{"compound": "c-Si", "system": "(C_i + Pt_Si) complex, charge -1, spin 1/2, about Cs symmetry, nucleus: Si with 4 Si at 2.34 to 2.36 Å, 3.24 Å from the atom with the most spin, mean of 2 alike", "method": "r²SCAN on HSE06 geometries", "remark": "the isotropic part lacks core polarization", "isotropic ²⁹Si hyperfine parameter A_iso [MHz]": -40.4, "axial spin-dipolar term b of the ²⁹Si A-tensor (A∥ = a_iso + 2b) [MHz]": -4.05}
{"compound": "low quartz (SiO2)", "system": "(P_Si + Ge_Si) complex, charge 0, spin 1/2, about C1 symmetry, nucleus: Si with 4 O at 1.60 to 1.62 Å, 3.15 Å from the atom with the most spin", "method": "PBEsol on HSE06 geometries", "remark": "this charge is never the stable one; the isotropic part lacks core polarization", "isotropic ²⁹Si hyperfine parameter A_iso [MHz]": -19.6, "axial spin-dipolar term b of the ²⁹Si A-tensor (A∥ = a_iso + 2b) [MHz]": -1.28}